DFT results

Crystal; Space group; Functional; Volume per atom [Å3/atom]
rhombohedral Ca2DyUO6; R3; r²SCAN+U; 14.7